Calculated properties

Crystal  Space group  Case  Functional  Result
hexagonal CrGeMn  P6_3/mmc, #194  -  r2SCAN meta-GGA  density of states within about 0.2 eV of the Fermi level 0.451 states/eV per atom; spin polarisation near the Fermi level 37.66 %; largest spin moment on one atom 3.074 μB
Mn3B4  Immm  +2% biaxial strain in the (010) plane  SevenNet-0 (machine-learned potential)  energy relative to the unstrained cell 6.369 meV/atom; mean in-plane stress, positive in tension 6.191 GPa
GaAlPAs  P3m1  +1.5% biaxial strain in the (0001) plane  MS2  volume 22.2 Å³ per atom
hexagonal lithium peroxide  P6_3/mmc, #194  +0.75% uniaxial strain along [1-100]  GLLB-SC  electron effective mass 1.00 electron masses
monoclinic BiMn2Na3O6  C2/m, #12  at 15 GPa  PBE0-1/3  computed band gap 3.75 eV
ZrMoWO8  Cm  at 12 GPa  evGW@r²SCAN  computed smallest direct gap 5.415 eV
hexagonal AlB2N3  P6_3/m, #176  -  r²SCAN+SOC  electron effective mass 0.42 electron masses
CuInBr4  C2/m  -  r²SCAN+D3(BJ)  electron effective mass 0.43 electron masses